According to ωB97X-D3(BJ), the product complex of the gas-phase protolysis Rh(EtCp)(CO)2 + PH3 → Rh(PH2)(CO)2 + EtCpH (singlet; EtCpH: 1-ethylcyclopentadiene) has a ΔS with respect to the free reactants at 298 K and 1 bar of -166.9 J/(mol K) and a total Hirshfeld charge of the reactant 1 fragment of 0.18 e.
According to ωB97X-D3(BJ), an intermediate of the gas-phase protolysis RhF6 + HCl → RhClF5 + HF (quartet, whose only reacting bonds are the old Rh-F and the new H-F) has a ΔS with respect to the free reactants at 298 K and 1 bar of -101.5 J/(mol K), a r(F–Cl) for the extra bond linking the two reactants of 2.41 Å, a MBO of the extra F–Cl bond between the two reactants of 0.17, a total Hirshfeld charge of the reactant 1 fragment of -0.24 e and a fragment spin population of reactant 1 of 2.12.